Calculated properties

Formula, Symmetry, Case, Functional, Remark, Result
amorphous In-Ga-Zn oxide (In:Ga:Zn = 4:2:3), -, "Zn atom (bonded to 4 O; 2.30 Å from the defect) at interstitial H (charge +1; as a hydroxyl; nearest metals Zn at 2.3 Å, Zn at 2.4 Å, In at 2.7 Å, In at 2.8 Å and Ga at 2.9 Å)", DFT-r2SCAN, such values missed their lab check; a learned potential made the glass; the structure isn't a minimum in HSE06; includes a lasting rearrangement of the glass, ⁶⁷Zn quadrupole coupling constant (C_Q) 12.2 MHz; quadrupolar asymmetry 0.51
amorphous HfO2 with 6.7 OH per nm², -, "reaction [C5H7O2]* + HfCp2Me2 → Me* + [C5H7O2]Hf(C5H5)2Me* (HfCp2Me2 = bis(cyclopentadienyl)dimethylhafnium) at a full inhibitor layer of acetylacetone (enol) (bound by Hacac + OH* → C5H7O2* + H2O; 3.3 per nm²), 1.19 nm² cell", r2SCAN+rVV10, "not checked against measurements; a product has no bond to the surface, and might desorb; one patch of a glass that a learned potential made", E(adsorbed products) − E(separated reactants) -0.09 eV
TiO⁺ + I + 2e⁻ channel in electron ionization of gaseous TiOI, -, -, r2SCAN-D4//ωB97X-D3(BJ), not checked against measurements, thermodynamic energy threshold E_thr at 0 K 10.24 eV
low-density amorphous SiO2, -, "one Ne atom, site of lowest insertion energy in one supercell, nearest atom of the unperturbed glass 3 Å from its center, tightest contact Ne–O 3.01 Å, thermal motion neglected", r2SCAN+rVV10, the glass is a bond-switching model, highest harmonic eigenfrequency of the guest with the glass immobilised 60 cm^-1; rigid-host harmonic frequency ω of guest mode 2 (in descending order of frequency) 50 cm^-1; rigid-host harmonic frequency ω of guest mode 3 (in descending order of frequency) 50 cm^-1
TaReSi, Ima2, "r2SCAN structure, axes c < a < b", r2SCAN + spin-orbit coupling, -, "specific Sharvin conductance, (111) plane 0.170 ×10¹⁵ S/m²"
amorphous In-Ga-Zn oxide (In:Ga:Zn = 5:1:6), -, "Zn atom (bonded to 4 O; 3.55 Å from the defect) at an O vacancy (charge 0; the missing O was bonded to 2 In and 2 Zn; nearest metals In at 1.4 Å, Zn at 2.2 Å, Zn at 2.6 Å, Zn at 2.6 Å and In at 2.7 Å)", HSE06 on r2SCAN geometries, such values missed their lab check; a learned potential made the glass, ⁶⁷Zn quadrupole coupling constant (C_Q) 11.6 MHz
(2×2)-O_hcp/Ru(0001) at θ_O = 0.25, -, "Si atom (bonded to 4 O) of intact adsorbed Si(OEt)4, areal coverage of 0.99 per square nanometer", r2SCAN ΔSCF on r2SCAN+rVV10 geometries, not checked against measurements, "initial-state part of the Si 2p3/2 shift (relative to Si bonded to 4 O in gaseous Si(OEt)4, after adding the adsorbate-free surface's work function) 2.17 eV"
the gas-phase dissociation SiCl2(SH) → SiCl(SH) + Cl, -, -, r2SCAN-D4//ωB97X-D3(BJ), not checked against measurements, bond dissociation energy D_0 3.09 eV
adsorbate-free Rh(111), -, "I atom (bonded to 3 Rh of the surface; one of 3 alike) of reacted SiI4 (split into ISi (on Rh) and 3 × I (on Rh)), areal coverage of 1.01 per square nanometer", RPBE ΔSCF on r2SCAN+rVV10 geometries, "its lab check passed, but had no case like this; other products may be lower", I 3d5/2 core-electron binding energy (CEBE) from E_F on a scale anchored to one measured line 619.75 eV
F⁻-mediated splitting of SiH(GeH3)(SiH3)-GeH3 (SiGe model cluster) at its Si–Ge bond under aqueous conditions, -, "with 3 extra explicit water molecules and 1 M etchant, via an associative route other than the lowest route identified", ωB97M-V/SMD//B3LYP-D4, "this method missed its lab check; rough, as a constrained structure stands in for a saddle; ωB97M-V's barriers for Ge and SiGe are far above those from measured etch rates", "ΔG‡(25 °C, largest rise from reactants or any earlier minimum) 95.2 kJ/mol"
sapphire (Al2O3), -, "carbon-gallium pair (CAl–GaAl), q = +1", DFT-r2SCAN, "such values missed their lab check, which had only other elements", initial-state Al 2p core-level binding energy shift relative to the pristine crystal for an atom 2.9 Å from the defect center 0.72 eV; initial-state Al 2p core-level binding energy shift relative to the pristine crystal for an atom 3.0 Å from the defect center 0.75 eV; initial-state Al 2p core-level binding energy shift relative to the pristine crystal for an atom 3.7 Å from the defect center 0.34 eV; initial-state Al 2p core-level binding energy shift relative to the pristine crystal for an atom 4.5 Å from the defect center 0.72 eV
In-Zn-O in the amorphous phase (In:Zn at. ratio 1:1), -, "O atom (bonded to 4 In; 2.99 Å from the defect) at an O vacancy holding one H (charge +1; as H on metal; the missing O was bonded to 4 In; nearest metals In at 2.1 Å, In at 2.1 Å, In at 2.4 Å, In at 2.5 Å and In at 3.6 Å)", LAK on r2SCAN geometries, "such values missed their lab check; a learned potential made the glass; the sign means little, as η is near 1", ¹⁷O quadrupolar coupling constant C_Q -0.81 MHz
nickel silicide Ni2Si, Pnma, "H at a vacancy trap on the Ni sublattice, lowest in energy of the symmetry-distinct Ni sites", RPBE on rescaled r2SCAN geometries, not checked against measurements; includes the vacancy's move to another kind of site, log₁₀(N_vac/N_host) for a trapped H fraction of 0.5 at T = 100 °C -4.9; log₁₀(N_vac/N_host) for a trapped H fraction of 0.5 at T = 400 °C -3.0; log₁₀(N_vac/N_host) for a trapped H fraction of 0.5 at T = 800 °C -2.1
clean TiN(100), -, "C atom (bonded to H and 2 C) of intact adsorbed acetylacetone (enol), areal coverage of 0.86 per square nanometer", r2SCAN ΔSCF on r2SCAN+rVV10 geometries, "its lab check passed, but had no case like this", C 1s core-electron binding energy (CEBE) from E_F on a scale anchored to one measured line 284.55 eV
ZnF2(110), -, "reaction Zn* + 2 F* + CO(g) → Zn vacancy + ZnF2(CO)(g) at a top Zn atom (originally bonded to 5 F), 1.65 nm² cell", HSE06-D3(BJ)//r2SCAN+rVV10, not checked against measurements, total reaction energy per atom removed 3.35 eV
a-Ru35Si65, -, "melt-quenched, frozen ions", PBEsol + Kubo-Greenwood, "the same calculation in r2SCAN missed its lab check on glasses; the true value may be far higher, owing to localization; such Si-rich glasses come out far too low; a learned potential made the glass", residual resistivity 615 uOhm cm
"borophosphosilicate glass (Si28B6P4O75, B:P:Si = 3:2:14)", -, "one HF molecule, at the diffusion bottleneck of one supercell, ring containing 9 Si, 2 B, 2 P and 13 O, centred 2.33 Å from the nearest atom of the undistorted network, closest approach H···O 1.65 Å", PBE0-D3(BJ) on r2SCAN+rVV10 geometries, "not checked against measurements; the glass is a bond-switching model; for the intact gas, which may also react with the glass", "percolation barrier for permeation through the glass, measured from the free gas -0.08 eV; E_TS − E_min for diffusion (TS: highest point of the easiest path through the glass, min: lowest-energy site) 0.70 eV"
gaseous WCp(CO)2(NO), -, name: dicarbonyl(cyclopentadienyl)(nitrosyl)tungsten, ωB97M-V//ωB97X-D3(BJ), -, N 2p weight in the excess-electron MO of the relaxed anion 36 %; O 2p weight in the excess-electron MO of the relaxed anion 30 %; C 2p weight in the excess-electron MO of the relaxed anion 17 %; W 5d weight in the excess-electron MO of the relaxed anion 12 %; proportion of the added electron's orbital lying outside the occupied shells of the free atoms at the optimized anion geometry 4 %; root-mean-square radius of the excess electron's orbital at the optimized anion geometry 2.1 Å
clean GaN(10-10) surface, -, "etch step HF(g) → F (on 1 Ga) + H (on 1 N) (HF splitting its H-F bond, starting over Ga and N), 0.99 nm² surface cell", HSE06-D3(BJ)//r2SCAN+rVV10, -, "calculated E_g of the thin slab before reaction, surface states included 2.82 eV; slab HOMO energy vs. vacuum before the reaction step -6.32 eV; slab LUMO energy vs. vacuum before the reaction step -3.50 eV; calculated electronic band gap of the product-adsorbed thin slab, with surface states included 2.89 eV"
"Si(100)-(2×1), with one H on each dimer atom", -, "etch step (*Si)2(*SiH)SiH + HF(g) → (*Si)2SiHF + *SiH2 (HF breaking the Si-Si dimer bond), 1.18 nm² cell", r2SCAN+rVV10, not checked against measurements, binding energy of the reactant on the surface before reaction (negative if bound) -0.23 eV; ΔE_rxn (separated reactants → product) -1.25 eV
gaseous TeMe⁺, -, "triplet, cation of: methyltellurium", ωB97X-D3(BJ), -, Te–C distance 2.092 Å
"Y,Ga-codoped polar orthorhombic (Pca2_1) ZrO2 with Y on 3.12% and Ga on 3.12% of the cation sites and compensating vacancies on 1.56% of the O sites", -, "zero external stress, single Zr30YGaO63 SQS cell, concerted ferroelectric switching by O migration across the cation layers via Pbcm", r2SCAN+rVV10, -, transition-state cell volume normalized per cation site 33.15 Å3; calculated energy band gap (at the transition state) 3.86 eV
cubic InP, F-43m, "indium-site carbon (CIn), charge state +1, free-carrier scattering neglected, defect concentration 1 × 10²⁰ cm⁻³", PBEsol (partly with r2SCAN force constants) + T-matrix and Boltzmann transport, the same calculation in r2SCAN missed its lab check on dopants that give free carriers; the defect's scattering is probably a little low, mean phonon scattering rate at 0.5 THz due solely to defect-induced IFC changes 0.027 ns⁻¹; mean phonon scattering rate at 1 THz due solely to defect-induced IFC changes 1.2 ns⁻¹; mean phonon scattering rate at 1.5 THz due solely to defect-induced IFC changes 22 ns⁻¹; mean phonon scattering rate at 2 THz due solely to defect-induced IFC changes 66 ns⁻¹; mean phonon scattering rate at 3 THz due solely to defect-induced IFC changes 81 ns⁻¹
"amorphous SiOCN (hydrogen content 11 at.%, cell composition Si40O40N18C10H14)", -, "reaction Si-N + H2 → Si-H + H-N of one molecule with one Si-N bond, one site chosen for a low-lying TS, bond length 1.73 Å, attacked Si neighbors: 2 O + 1 N + 1 C, leaving N neighbors: 3 Si, angles to the bond: 107°, 135°", r2SCAN on r2SCAN+rVV10 geometries, the same calculation in r2SCAN+rVV10 missed its lab check on reaction energies; the glass is a bond-switching model; the attacked bond doesn't fully break, energy of the product minus that of the free molecule plus the empty glass 1.57 eV